First-principles data

Task: estimate the r2SCAN result for Zr2ZnGa5 (space group I-4m2).
Answer: formation energy per atom -0.5 eV/atom

Q: What does r2SCAN+D4 give for BN (space group P-62c)?
A: The theoretical difference between the minimum direct gap and the fundamental band gap of the freestanding monolayer is 0.11 eV, the monolayer ionization potential is 6.04 eV, the work function difference ΔΦ between the two faces of a free-standing layer is 0.00 eV, the theoretical band gap increase from bulk to freestanding monolayer is 0.73 eV and the 2D magnetization M_2D of a freestanding layer is 0 μB per nm².

Task: estimate the r2SCAN+rVV10 result for NaGeSi2BO8 (space group P-1).
Answer: bulk modulus 69 GPa

Task: estimate the HSE06 result for B3ON2F (space group Cc).
Answer: theoretical energy band gap 6.2 eV

Task: estimate the HSE06 result for RbGaH3 (space group P-1).
Answer: theoretical energy band gap 4.2 eV

Q: What does r2SCAN give for Li3Mn3O8 (space group R-3m)?
A: The energy of the lowest non-ferromagnetic order relative to the ferromagnetic state is 7 meV per magnetic atom.

Task: estimate the r2SCAN result for SiB12C2 (space group Cm).
Answer: crystal density 2.65 g/cm^3 and cohesive energy per atom 6.35 eV/atom

Task: estimate the r2SCAN result for ZnAl2GeN4 (space group P-42m).
Answer: bulk modulus 202 GPa

Q: What does PBEsol give for Cs3VTe4 (space group Pnma)?
A: The rigidity modulus is 4 GPa and the Young's modulus (Y) is 12 GPa.

Task: estimate the r2SCAN result for Ta41Si23 (space group P422) (remark: with spin-orbit coupling).
Answer: energy above the convex hull of competing phases 32 meV per atom

Q: What does r2SCAN give for the (01-12) face of AgAu5 (space group R32)?
A: The γ_surf is 1.0 J m⁻².

Q: What does r2SCAN give for the (010) face of Er2Pt9Ga3 (space group C2/c)?
A: The γ_surf is 1.5 J m⁻².

Q: What does r2SCAN give for Y3Si (space group Pnma)?
A: The crystal density is 4.36 g/cm^3, the energy above the convex hull of competing phases is 24 meV per atom, the cohesive energy per atom is 4.76 eV/atom and the density of states at the Fermi level is 0.41 per eV per atom.

Task: estimate the r2SCAN+U+rVV10 result for TaVO5 (space group Pnma).
Answer: magnetization M 0.0 μB per atom

Task: estimate the the study of a defect (r2SCAN+rVV10, against HSE06's band edges, with one trapped carrier's self-interaction removed) result for the Sb_Te defect in CsLiMg2Te3 (space group P2221).
Answer: defect formation energy for a midgap Fermi level, minimized over the allowed atomic chemical potentials 0.15 eV

Q: What does r2SCAN give for IrV3O9 (space group P-31c)?
A: The theoretical minimum direct energy gap is 1.38 eV.

Task: estimate the r2SCAN result for Li3AlP2 (space group Cmce).
Answer: shallow-donor binding energy in the hydrogenic effective-mass approximation 58.1 meV, effective Bohr radius of a hydrogenic donor 11.7 Å and static dielectric constant for point-charge screening 10.4

Task: estimate the r2SCAN+rVV10 result for Nb3WS8 (space group Pm).
Answer: crystal density 5.10 g/cm^3, energy above the convex hull of competing phases 34 meV per atom, cohesive energy per atom 5.56 eV/atom and density of states at the Fermi level 0.28 per eV per atom

Task: estimate the r2SCAN+rVV10 result for the (210) face of Li2RhBi (space group F-43m).
Answer: work function 3.7 eV

Q: What does HSE06 give for Cs2CdO2 (space group I4/mmm)?
A: The theoretical energy band gap is 3.1 eV.

Q: What does r2SCAN give for Ni6IrCu (space group Cmmm)?
A: The rigidity modulus is 100 GPa and the Young's modulus (Y) is 261 GPa.

Q: What does r2SCAN give for Mo5ReSbTe7 (space group P1)?
A: The formation energy per atom is -0.2 eV/atom.

Task: estimate the r2SCAN result for K2Na6Mg7ZnH24 (space group R-3).
Answer: crystal density 1.75 g/cm^3, energy above the convex hull of competing phases 25 meV per atom and cohesive energy per atom 2.22 eV/atom

Q: What does r2SCAN+rVV10 give for the (110) face of Sr4LaAsSe4 (space group I4/m)?
A: The γ_surf is 0.7 J m⁻².